Co2 Fe4 Mn1 Ni1 (I4/mmm), neutral nickel vacancy, simulation box of 32 atoms by BEEF-vdW -> average DOS within approximately ±0.4 eV of the Fermi level 0.918 states/eV per atom, spin polarization near the Fermi level -25.68 %, net spin magnetic moment per cell 68.92 μ_B, maximum local spin moment 2.729 μ_B
As3 Bi1 Cl4 Te4 (Cm) by HSE06+D3 -> average distance d_avg from As to the 6 nearest atoms 2.797 angstrom, average distance d_avg from Bi to the 6 nearest atoms 2.920 angstrom
Cu1 Mg1 Rh1 Sn1 (F-43m), (110) surface, thickness t = 6.7 Å by r2SCAN+SOC (remark: doubtful: it includes the strain energy of another functional's geometry) -> surface energy 1.03 J m-2
In1 Mg1 Pt1 (I4mm) by r2SCAN+SOC -> calculated band gap Eg 0.00 eV
Hf3Zr3Ti2N8 (Cm), neutral N vacancy (next to 2 Ti and 4 Zr), 48-atom cell, from the pure elements by rev-vdW-DF2 (remark: doubtful: it includes the strain energy of another functional's geometry) -> E_form 3.48 eV
Mo1 Rh7 (Fm-3m), neutral rhodium vacancy (next to 12 Rh), simulation box of 32 atoms by r2SCAN+D3(BJ)-ATM -> average DOS within approximately ±0.4 eV of the Fermi level 1.098 states/eV per atom
MgLuAlO4 (R3m) by SevenNet-l3i5 (machine-learned potential) -> lowest optical-branch frequency at the BZ center (negative for an imaginary mode) 114.4 cm^-1
RhCo2Pt (I-4m2), (100) surface, 3.7 Å film by r2SCAN+rVV10 -> average DOS within approximately ±0.2 eV of the Fermi level 0.710 states/eV per atom, spin polarization near the Fermi level -49.53 %, maximum local spin moment 2.217 μ_B
Au4 Bi1 In4 Sn3 (Pm) by HSEsol -> cell volume per atom 24.3 Å^3/atom
Ag2 Be1 Se4 Sn1 (I-4), (100) surface, thickness t = 14.7 Å by r2SCAN+rVV10 (remark: doubtful: it includes the strain energy of another functional's geometry) -> surface energy 0.88 J m-2
hexagonal CsVCl3, (11-20) surface, thickness t = 10.8 Å by EV93 (remark: not the ground state) -> magnetic moment 0.60 μB per atom
Ag1 Sc1 Se2 (P-42_1m), sulfur-on-selenium substitution, 1 of 16 replaced by HSE -> calculated maximum gap around the Fermi energy 1.390 eV, calculated energy separation between the highest filled and lowest empty states 1.390 eV
CaIrO3-type MgSiO3, chromium-on-silicon substitution, 8.33% Cr-doped by HSE -> calculated maximum gap around the Fermi energy 2.664 eV, calculated energy separation between the highest filled and lowest empty states 2.664 eV, net spin magnetic moment per cell 2 μ_B, maximum local spin moment 1.800 μ_B [experiment: undoped MgSiO3 (enstatite, Pbca): band gap 8.8 eV (300 K, normal-incidence specular reflectance)]
B1 C2 La1 Y1 (I4mm), (100) surface, thickness t = 9.4 Å by r²SCAN -> average nearest-neighbor distance 1.843 angstrom, closest atom–atom distance 1.450 angstrom
Cr1 Se8 V3 (R-3m), sheet, 2-layer stack by r2SCAN+rVV10 -> magnetic moment 0.45 μB per atom
As4 Ga4 In3 P3 (R3m), germanium-on-indium substitution (next to 4 As), 1 of 9 replaced by rMS-RPBEl (remark: doubtful: it includes the strain energy of another functional's geometry) -> ΔE_sub 0.65 eV